formula & space group & functional & result \\
\hline
Sc3CSn & Pm-3m & PET-OMAD-S (machine-learned potential) & Voigt-Reuss-Hill Poisson ratio ν$_{VRH}$ 0.183; polycrystalline longitudinal elastic wave velocity v$_{l}$ 6.600 km s⁻¹; transverse wave speed c$_{T}$ in a polycrystalline solid 4.111 km s⁻¹; Θ$_{D}$ (elastic) 514.9 K \\
SrZrRhAl & F-43m & DFT-PBEsol & Voigt-Reuss-Hill Poisson ratio ν$_{VRH}$ 0.405; polycrystalline longitudinal elastic wave velocity v$_{l}$ 4.331 km s⁻¹; transverse wave speed c$_{T}$ in a polycrystalline solid 1.730 km s⁻¹; Θ$_{D}$ (elastic) 218.4 K \\
ScMnCo$_{4}$ & F-43m, no. 216 & MACE-MPA-0 (machine-learned potential) & Voigt-Reuss-Hill Poisson ratio ν$_{VRH}$ 0.309; polycrystalline longitudinal elastic wave velocity v$_{l}$ 5.236 km s⁻¹; transverse wave speed c$_{T}$ in a polycrystalline solid 2.753 km s⁻¹; Θ$_{D}$ (elastic) 389.0 K \\
Ba$_{2}$AlNbO$_{6}$ & Fm-3m, no. 225 & DFT-PBEsol & Voigt-Reuss-Hill Poisson ratio ν$_{VRH}$ 0.250; polycrystalline longitudinal elastic wave velocity v$_{l}$ 6.923 km s⁻¹; transverse wave speed c$_{T}$ in a polycrystalline solid 3.997 km s⁻¹; Θ$_{D}$ (elastic) 569.5 K \\
SrAlF$_{6}$ & Fm-3m, no. 225 & DFT-HSE06 & Voigt-Reuss-Hill Poisson ratio ν$_{VRH}$ 0.406 \\
NbRuCu$_{4}$ & F-43m, no. 216 & DFT-PBEsol & Voigt-Reuss-Hill Poisson ratio ν$_{VRH}$ 0.325; polycrystalline longitudinal elastic wave velocity v$_{l}$ 5.777 km s⁻¹; transverse wave speed c$_{T}$ in a polycrystalline solid 2.945 km s⁻¹; Θ$_{D}$ (elastic) 423.9 K \\
rock-salt CaSe & - & DFT-PBEsol & Voigt-Reuss-Hill Poisson ratio ν$_{VRH}$ 0.228; polycrystalline longitudinal elastic wave velocity v$_{l}$ 5.021 km s⁻¹; transverse wave speed c$_{T}$ in a polycrystalline solid 2.982 km s⁻¹; Θ$_{D}$ (elastic) 334.6 K \\
MoRh$_{2}$Zn & Pmmm, no. 47 & DFT-PBEsol & Voigt-Reuss-Hill Poisson ratio ν$_{VRH}$ 0.312; polycrystalline longitudinal elastic wave velocity v$_{l}$ 5.893 km s⁻¹; transverse wave speed c$_{T}$ in a polycrystalline solid 3.078 km s⁻¹; Θ$_{D}$ (elastic) 427.1 K \\
ScAg$_{5}$ & F-43m, no. 216 & DFT-PBEsol & Voigt-Reuss-Hill Poisson ratio ν$_{VRH}$ 0.359; polycrystalline longitudinal elastic wave velocity v$_{l}$ 4.121 km s⁻¹; transverse wave speed c$_{T}$ in a polycrystalline solid 1.930 km s⁻¹; Θ$_{D}$ (elastic) 246.5 K \\
TiRu$_{6}$Rh & Fm-3m, no. 225 & DFT-PBEsol & Voigt-Reuss-Hill Poisson ratio ν$_{VRH}$ 0.278; polycrystalline longitudinal elastic wave velocity v$_{l}$ 6.672 km s⁻¹; transverse wave speed c$_{T}$ in a polycrystalline solid 3.698 km s⁻¹; Θ$_{D}$ (elastic) 514.4 K \\
Mo$_{2}$NiRh & Pmm2, no. 25 & DFT-PBEsol & Voigt-Reuss-Hill Poisson ratio ν$_{VRH}$ 0.304; polycrystalline longitudinal elastic wave velocity v$_{l}$ 6.432 km s⁻¹; transverse wave speed c$_{T}$ in a polycrystalline solid 3.414 km s⁻¹; Θ$_{D}$ (elastic) 476.5 K \\
Sr$_{2}$AlNbO$_{6}$ & Fm-3m, no. 225 & DFT-PBEsol & Voigt-Reuss-Hill Poisson ratio ν$_{VRH}$ 0.242; polycrystalline longitudinal elastic wave velocity v$_{l}$ 7.734 km s⁻¹; transverse wave speed c$_{T}$ in a polycrystalline solid 4.513 km s⁻¹; Θ$_{D}$ (elastic) 656.3 K \\